First-principles data

crystal & case & theory & result \\
\hline
the reactant complex of the gas-phase abstraction MoO2Br2 + GeH3 → MoO2Br + GeH3Br & doublet & ωB97X-D3(BJ) & r(Mo–Br) of the scissile bond 2.43 angstrom; Mayer bond index of the Mo-Br bond that the reaction cleaves 0.97; separation of the germanium and bromine atoms between which the reaction forms a bond 3.19 angstrom; MBO(Ge–Br) for the bond formed during the reaction 0.08 \\
intermediate formed when MoO2Br2 undergoes gas-phase ligand exchange with TiCl4 to yield MoO2BrCl and TiBrCl3 & S = 0, new bonds formed and old bonds not yet broken & ωB97X-D3(BJ) & r(Mo–Br) of the scissile bond 2.59 angstrom; Mayer bond index of the Mo-Br bond that the reaction cleaves 0.63; r(Ti–Cl) of the scissile bond 2.42 angstrom; Mayer bond index of the Ti-Cl bond that the reaction cleaves 0.63; separation of the molybdenum and chlorine atoms between which the reaction forms a bond 2.51 angstrom; MBO(Mo–Cl) for the bond formed during the reaction 0.55 \\